First-principles data

Formula	Symmetry	Method	Result
Zr2TiS4	C2/m	r2SCAN	plasma frequency ω_p 2.16 eV; Fermi velocity v_F (rms) 3.04 ×10⁵ m/s; resistivity–mean free path product (ρλ) 34.3 ×10⁻¹⁶ Ω m²; minimum plasma frequency 1.69 eV; max. plasma freq. 2.45 eV; product of resistivity and electron mean free path along the most favourable axis 26.4 ×10⁻¹⁶ Ω m²
CaB2C2	P4/mbm	r2SCAN	plasma frequency ω_p 2.31 eV; Fermi velocity v_F (rms) 4.51 ×10⁵ m/s; resistivity–mean free path product (ρλ) 42.2 ×10⁻¹⁶ Ω m²; minimum plasma frequency 2.30 eV; max. plasma freq. 2.33 eV; product of resistivity and electron mean free path along the most favourable axis 35.9 ×10⁻¹⁶ Ω m²
Mg8In2Bi	C2/m	r2SCAN	plasma frequency ω_p 6.05 eV; Fermi velocity v_F (rms) 8.87 ×10⁵ m/s; resistivity–mean free path product (ρλ) 12.6 ×10⁻¹⁶ Ω m²; minimum plasma frequency 5.80 eV; max. plasma freq. 6.20 eV; product of resistivity and electron mean free path along the most favourable axis 12.0 ×10⁻¹⁶ Ω m²
YMgCo2Ge2	P-3m1	r2SCAN	plasma frequency ω_p 4.31 eV; Fermi velocity v_F (rms) 4.83 ×10⁵ m/s; resistivity–mean free path product (ρλ) 14.0 ×10⁻¹⁶ Ω m²; minimum plasma frequency 3.12 eV; max. plasma freq. 4.79 eV; product of resistivity and electron mean free path along the most favourable axis 11.2 ×10⁻¹⁶ Ω m²
ordered Y2SbTe0.5Se0.5	P2/m	r2SCAN+rVV10	plasma frequency ω_p 4.24 eV; Fermi velocity v_F (rms) 7.32 ×10⁵ m/s; resistivity–mean free path product (ρλ) 20.8 ×10⁻¹⁶ Ω m²; minimum plasma frequency 4.08 eV; max. plasma freq. 4.39 eV; product of resistivity and electron mean free path along the most favourable axis 19.6 ×10⁻¹⁶ Ω m²
Ca7Pd4Sn13	P4/m	r2SCAN	plasma frequency ω_p 2.61 eV; Fermi velocity v_F (rms) 4.06 ×10⁵ m/s; resistivity–mean free path product (ρλ) 31.1 ×10⁻¹⁶ Ω m²; minimum plasma frequency 2.04 eV; max. plasma freq. 3.48 eV; product of resistivity and electron mean free path along the most favourable axis 18.2 ×10⁻¹⁶ Ω m²
KPt6AgB2	P6/mmm	r2SCAN	plasma frequency ω_p 5.73 eV; Fermi velocity v_F (rms) 7.62 ×10⁵ m/s; resistivity–mean free path product (ρλ) 11.9 ×10⁻¹⁶ Ω m²; minimum plasma frequency 5.05 eV; max. plasma freq. 6.89 eV; product of resistivity and electron mean free path along the most favourable axis 9.09 ×10⁻¹⁶ Ω m²
Ta2Nb3Mo2	R-3m	r2SCAN	plasma frequency ω_p 6.09 eV; Fermi velocity v_F (rms) 5.01 ×10⁵ m/s; resistivity–mean free path product (ρλ) 7.25 ×10⁻¹⁶ Ω m²
Ca2Pd2Ag	Immm	r2SCAN	plasma frequency ω_p 4.79 eV; Fermi velocity v_F (rms) 7.99 ×10⁵ m/s; resistivity–mean free path product (ρλ) 17.4 ×10⁻¹⁶ Ω m²; minimum plasma frequency 4.23 eV; max. plasma freq. 5.17 eV; product of resistivity and electron mean free path along the most favourable axis 15.4 ×10⁻¹⁶ Ω m²
Cr4Al13Si4	F-43m	r2SCAN	plasma frequency ω_p 1.77 eV; Fermi velocity v_F (rms) 3.21 ×10⁵ m/s; resistivity–mean free path product (ρλ) 54.2 ×10⁻¹⁶ Ω m²; transport spin polarisation 29 %
TiAl12	Im-3	r2SCAN	plasma frequency ω_p 4.17 eV; Fermi velocity v_F (rms) 4.18 ×10⁵ m/s; resistivity–mean free path product (ρλ) 12.8 ×10⁻¹⁶ Ω m²
BaRuSi	Cmcm	r2SCAN+rVV10	plasma frequency ω_p 2.16 eV; Fermi velocity v_F (rms) 3.00 ×10⁵ m/s; resistivity–mean free path product (ρλ) 33.2 ×10⁻¹⁶ Ω m²; minimum plasma frequency 1.94 eV; max. plasma freq. 2.26 eV; product of resistivity and electron mean free path along the most favourable axis 30.5 ×10⁻¹⁶ Ω m²
Mn6Co5Ru	Immm	r2SCAN	plasma frequency ω_p 2.93 eV; Fermi velocity v_F (rms) 2.18 ×10⁵ m/s; resistivity–mean free path product (ρλ) 15.0 ×10⁻¹⁶ Ω m²; minimum plasma frequency 2.89 eV; max. plasma freq. 2.97 eV; product of resistivity and electron mean free path along the most favourable axis 14.4 ×10⁻¹⁶ Ω m²
PaZrCo2	Amm2	r2SCAN	plasma frequency ω_p 3.29 eV; Fermi velocity v_F (rms) 3.11 ×10⁵ m/s; resistivity–mean free path product (ρλ) 15.5 ×10⁻¹⁶ Ω m²; minimum plasma frequency 2.88 eV; max. plasma freq. 3.79 eV; product of resistivity and electron mean free path along the most favourable axis 12.5 ×10⁻¹⁶ Ω m²
La2Pt5Si	Imm2	r2SCAN	plasma frequency ω_p 4.05 eV; Fermi velocity v_F (rms) 7.42 ×10⁵ m/s; resistivity–mean free path product (ρλ) 23.0 ×10⁻¹⁶ Ω m²; minimum plasma frequency 2.21 eV; max. plasma freq. 4.78 eV; product of resistivity and electron mean free path along the most favourable axis 16.7 ×10⁻¹⁶ Ω m²
Ti2NbAl	Cmcm	r2SCAN	plasma frequency ω_p 2.78 eV; Fermi velocity v_F (rms) 2.70 ×10⁵ m/s; resistivity–mean free path product (ρλ) 18.2 ×10⁻¹⁶ Ω m²; minimum plasma frequency 2.44 eV; max. plasma freq. 3.01 eV; product of resistivity and electron mean free path along the most favourable axis 15.5 ×10⁻¹⁶ Ω m²
Cu3GeS4	I-42m	r2SCAN	plasma frequency ω_p 2.90 eV; Fermi velocity v_F (rms) 3.07 ×10⁵ m/s; resistivity–mean free path product (ρλ) 20.1 ×10⁻¹⁶ Ω m²; minimum plasma frequency 2.86 eV; max. plasma freq. 2.92 eV; product of resistivity and electron mean free path along the most favourable axis 19.4 ×10⁻¹⁶ Ω m²
La4Cu5Sb8	P4mm	r2SCAN	plasma frequency ω_p 4.42 eV; Fermi velocity v_F (rms) 10.5 ×10⁵ m/s; resistivity–mean free path product (ρλ) 29.4 ×10⁻¹⁶ Ω m²; minimum plasma frequency 0.48 eV; max. plasma freq. 5.41 eV; product of resistivity and electron mean free path along the most favourable axis 19.8 ×10⁻¹⁶ Ω m²
IrMoO6	P21/c	r2SCAN	plasma frequency ω_p 2.44 eV; Fermi velocity v_F (rms) 4.38 ×10⁵ m/s; resistivity–mean free path product (ρλ) 38.5 ×10⁻¹⁶ Ω m²; minimum plasma frequency 0.16 eV; max. plasma freq. 3.04 eV; product of resistivity and electron mean free path along the most favourable axis 24.9 ×10⁻¹⁶ Ω m²
Y6ZnSe4	Cmcm	r2SCAN+rVV10	plasma frequency ω_p 2.25 eV; Fermi velocity v_F (rms) 2.63 ×10⁵ m/s; resistivity–mean free path product (ρλ) 29.0 ×10⁻¹⁶ Ω m²; minimum plasma frequency 2.03 eV; max. plasma freq. 2.42 eV; product of resistivity and electron mean free path along the most favourable axis 26.9 ×10⁻¹⁶ Ω m²
Mg2Ir2Ge	C2/c	r2SCAN	plasma frequency ω_p 1.77 eV; Fermi velocity v_F (rms) 3.90 ×10⁵ m/s; resistivity–mean free path product (ρλ) 68.6 ×10⁻¹⁶ Ω m²; minimum plasma frequency 1.33 eV; max. plasma freq. 2.27 eV; product of resistivity and electron mean free path along the most favourable axis 42.6 ×10⁻¹⁶ Ω m²
Mg3Cu8In	P3m1	r2SCAN	plasma frequency ω_p 5.38 eV; Fermi velocity v_F (rms) 7.07 ×10⁵ m/s; resistivity–mean free path product (ρλ) 13.1 ×10⁻¹⁶ Ω m²; minimum plasma frequency 4.32 eV; max. plasma freq. 5.84 eV; product of resistivity and electron mean free path along the most favourable axis 11.5 ×10⁻¹⁶ Ω m²
MnSAt	Pmmn	r2SCAN+rVV10	plasma frequency ω_p 2.34 eV; Fermi velocity v_F (rms) 3.77 ×10⁵ m/s; resistivity–mean free path product (ρλ) 40.8 ×10⁻¹⁶ Ω m²; minimum plasma frequency 0.45 eV; max. plasma freq. 3.09 eV; product of resistivity and electron mean free path along the most favourable axis 26.7 ×10⁻¹⁶ Ω m²
V3Cr2Mn	P4/mmm	r2SCAN	plasma frequency ω_p 5.09 eV; Fermi velocity v_F (rms) 4.22 ×10⁵ m/s; resistivity–mean free path product (ρλ) 8.90 ×10⁻¹⁶ Ω m²; minimum plasma frequency 4.67 eV; max. plasma freq. 5.28 eV; product of resistivity and electron mean free path along the most favourable axis 8.08 ×10⁻¹⁶ Ω m²